With DFT-HSE06, we obtain for the neutral point defect V_P in Ga₅NP₂As₂ (Imm2) (30 atoms per supercell, pure elements as reference) (remark: doubtful: it includes the strain energy of another functional's geometry) a defect formation energy of 3.4 eV. Calculations on the neutral point defect Ga_Pd (site 2 of 3) in La₂Pd₄CuGa₃ (P4̄m2) (30 atoms per supercell, pure elements as reference) with DFT-r2SCAN yield a defect formation energy of 0.5 eV. With AM05, we obtain for Sc substituting for Nb in rhombohedral KNbO3 (R3m) (1 in 7) (remark: doubtful: it includes the strain energy of another functional's geometry) a substitution energy of 2.3 eV. With r2SCAN+SOC, we obtain for the neutral point defect V_Rh (site 4 of 4) in Ti₂Rh₉Cu (P4/mmm) (48 atoms per supercell, pure elements as reference) (remark: doubtful: it includes the strain energy of another functional's geometry) a defect formation energy of 2.0 eV. Calculations on Mg4Pd6SnPb (C2/m) with DFT-r2SCAN yield a mean distance from Sn to its 8 nearest neighbours of 2.763 Å and a mean distance from Pb to its 8 nearest neighbours of 2.844 Å. With DFT-PBEsol, we obtain for the neutral point defect Zr_V in ZrVO₄ (P2/c) (24 atoms per supercell) a density of states within about 0.4 eV of the Fermi level of 0.270 states/eV per atom, a spin polarisation near the Fermi level of 96.94 %, a net spin moment of the cell of 3 μB and a largest spin moment on one atom of 0.782 μB. Calculations on Yb₄Ni₈Sn₃Pb (P4/mmm) with DFT-HSE06 yield a volume of 18 Å³ per atom. With PET-MAD-S 1.6 (machine-learned potential), we obtain for KNa₂YBrCl₅ (P1) a transverse speed of sound in a polycrystal of 1.745 km/s and an elastic Debye temperature of 189.3 K. Calculations on the neutral point defect V_I (3-fold site) in Na₂YAgI₆ (R3) (30 atoms per supercell) with DFT-PBEsol yield a net spin moment of the cell of 0.985 μB and a largest spin moment on one atom of 0.172 μB. Calculations on NbCo₄Al (F4̄3m) with DFT-HSE06 yield a density of states within about 0.4 eV of the Fermi level of 0.254 states/eV per atom, a spin polarisation near the Fermi level of -28.17 % and a largest spin moment on one atom of 1.972 μB. With PBEsol+DMFT, we obtain for the (100) face of TiSi (titanium monosilicide) (Cmmm) (5.4 Å thick film) a largest lasting moment of a d shell in the paramagnet of 0.317 μB, a largest instantaneous moment of a d shell of 1.670 μB and a mass enhancement of the quasiparticles of 1.272. Calculations on a neutral Ag vacancy in Rb2ThAg2Se4 (C2/m) (27-atom cell, from the pure elements) with r2SCAN+D3(BJ)-ATM yield a defect formation energy of 1.1 eV. Calculations on ordered Bi₂Se₀.₅Te₂.₅ (P2/m) with r2SCAN+D4 yield an onset of strong absorption (10 per μm) of 1.382 eV, a reflectance at 589 nm of 61.08 %, a refractive index at 589 nm of 6.223, a refractive index at 193 nm of 1.077 and an extinction coefficient at 193 nm of 1.054. With DFT-r2SCAN, we obtain for the neutral point defect Si_C in Ge₂SiC (R3m) (28 atoms per supercell) (remark: doubtful: a label or description may not fit the structure that was computed) a mean outward shift of the defect site's first shell of neighbours of 0.355 Å. Calculations on ordered ZnSn₀.₅Ge₀.₅As₂ (I4̄) with SOGGA11 yield a theoretical band gap of 0.3 eV. With DFT-r2SCAN, we obtain for the point defect La_Ba (site 1 of 2) in 6H-barium ruthenate (P6₃/mmc) (1 in every 6 substituted) a substitution energy of -1.6 eV. With DFT-PBEsol, we obtain for SrAu₂AgGe(100) surface (Imm2) (8.8 Å thick film) a surface energy of 0.9 J/m². Calculations on the neutral point defect V_O (site 2 of 4) in La₃TiAl₂O₉ (Cmmm) (30 atoms per supercell, pure elements as reference) with MACE-MPA-0 (machine-learned potential) yield a defect formation energy of 6.7 eV. With BEEF-vdW, we obtain for the neutral point defect V_Ge (4-fold site) in MgLa₂Ni₄Ge₃ (P4̄m2) (30 atoms per supercell, pure elements as reference) (remark: doubtful: it includes the strain energy of another functional's geometry) a defect formation energy of 3.0 eV. With DFT-r2SCAN, we obtain for rhombohedral neodymium oxyfluoride(0001) surface (19.5 Å thick film) (remark: doubtful: the run may have ended in a false, metastable or unconverged electronic or spin state) a largest spin moment on one atom of 2.944 μB. Calculations on Gd2Pd6In (P-3m1) with MACE-MPA-0 (machine-learned potential) yield an energy of formation of -0.7 eV per atom. With DFT (LDA), we obtain for the point defect S_O (3-fold site) in Rb₂H₂SeO₂Cl₄ (Cmc2₁) (1 in every 8 substituted) a theoretical widest gap near the Fermi level of 2.210 eV and a theoretical gap between filled and empty levels of 2.210 eV. With PET-OMat-S (machine-learned potential), we obtain for Ti₂Al(100) surface (Pnma) (10.2 Å thick film) a surface energy of 1.8 J/m². With optB86b-vdW, we obtain for HfRhNiZn (I-4m2) a density of states within about 0.2 eV of the Fermi level of 0.357 states/eV per atom and a mean Fermi velocity of 5.579 10⁵ m/s.